Computed values

| compound | space group | system | method | surface energy [J m-2] |
|---|---|---|---|---|
| CoNiSi₂(100) slab | P2₁, no. 4 | 4.4 Å thick film | PBEsol | 1.6 |
| LaBa₂TaO₆(010) slab | C2/m, no. 12 | 12.1 Å thick film | MACE-MPA-0 (machine-learned potential) | 1.1 |